Computed values

| Compound | Symmetry | Case | expt. | Method | Remark | E_form [eV/atom] |
|---|---|---|---|---|---|---|
| Cr2PAs | Pmn21 | - | - | PBEsol | - | -0.41 |
| rock-salt LiI | - | - | formation enthalpy -64.8 kcal/mol (single crystal, 298 K) | PBEsol+D3(BJ) | - | -1.57 |
| Cs₂SiF₆ | Fm-3m, cubic | - | formation enthalpy -2801 kJ/mol (298 K) | PBE | doubtful: it includes the strain energy of another functional's geometry | -3.15 |
| BiSbS₃ | - | two-dimensional (2D) nanosheet | - | PBE | - | -0.28 |
| In₄AlP₄Sb | I-4, tetragonal | - | - | PBE+D3(BJ) | - | -0.21 |
| AlAs | - | - | formation enthalpy -27.8 kcal/mol (298 K) | PBE+D3 | doubtful: it includes the strain energy of another functional's geometry | -0.48 |
| TaNbCN | R3m | - | - | PET-OMat-S (machine-learned potential) | - | -0.83 |
| ZrSnS2Se2 | P2/m | - | - | r2SCAN+rVV10+SOC | doubtful: it includes the strain energy of another functional's geometry | -1.06 |
| PdNiGe₂ | P2₁/m, monoclinic | - | - | LDA | doubtful: it includes the strain energy of another functional's geometry | -0.44 |
| In3Se2S | Cm | sheet, 1 layer | - | rev-vdW-DF2 | - | -0.46 |
| NaLi₂TlTe₃ | P4/mmm, tetragonal | - | - | MACE-MPA-0 (machine-learned potential) | - | -0.56 |
| PtPdS₄ | P2/m, monoclinic | - | - | PBE | doubtful: it includes the strain energy of another functional's geometry | -0.31 |
| BaIr₂P₂ | I4/mmm, tetragonal | - | - | PET-OMAD-S (machine-learned potential) | - | -0.87 |
| NbWS₄ | Cm, monoclinic | two-dimensional (2D) nanosheet, 1 monolayer | - | PBE | doubtful: it includes the strain energy of another functional's geometry | -0.95 |
| Ba₂SrTi₃O₉ | Pm, monoclinic | - | - | MACE-MPA-0 (machine-learned potential) | - | -3.25 |
| SnGeSeTe | Pm, monoclinic | - | - | PBE | doubtful: it includes the strain energy of another functional's geometry | -0.22 |
| Sr₃Ca₃Hg₄ | Amm2, orthorhombic | - | - | PBE | doubtful: it includes the strain energy of another functional's geometry | -0.45 |
| Sn₂Ge₅Si | P3m1, trigonal | - | - | rSCAN | doubtful: it includes the strain energy of another functional's geometry | 0.08 |
| emplectite (CuBiS₂) | - | - | formation enthalpy -138.2 kJ/mol (298 K, EMF) | PBE | doubtful: it includes the strain energy of another functional's geometry | -0.27 |
| LuScTa₂O₈ | Cm, monoclinic | - | - | SevenNet-0 (machine-learned potential) | - | -3.26 |
| TaTiSi₂ | Cmmm, orthorhombic | - | - | PBE | - | -0.37 |
| AlIn₅P₂As₃Sb | P1, triclinic | - | - | PBEsol | doubtful: it includes the strain energy of another functional's geometry | -0.20 |
| Ba2Sc4HfZrO12 | Pm | - | - | PBEsol | - | -3.40 |
| Ru₂GeSi | P2₁, monoclinic | - | - | PET-OMAD-S (machine-learned potential) | - | -0.51 |
| YGaSc₂Al₂N₆ | C2, monoclinic | - | - | MACE-MPA-0 (machine-learned potential) | - | -1.24 |
| AlGa₃Sb₄ | P-43m, cubic | - | - | PBEsol | - | -0.11 |
| Cs₅Sr₂BiSb₂ | I4mm, tetragonal | - | - | PBEsol | doubtful: it includes the strain energy of another functional's geometry | -0.57 |
| Pt₃SeS₅ | R3, rhombohedral | two-dimensional (2D) nanosheet, 1 monolayer | - | optB88-vdW | doubtful: it includes the strain energy of another functional's geometry | -0.40 |
| Y₄Hf₂TiSnO₁₄ | C2/m, monoclinic | - | - | r2SCAN | - | -3.62 |
| 6R-PbI₂ | R-3m, rhombohedral | two-dimensional (2D) nanosheet, 1 monolayer | - | LDA | - | -0.93 |
| NaLaZrTiO₆ | P2/m, monoclinic | - | - | r2SCAN | - | -3.35 |
| AuCuSb | Pmm2 | - | - | r2SCAN | doubtful: it includes the strain energy of another functional's geometry | 0.08 |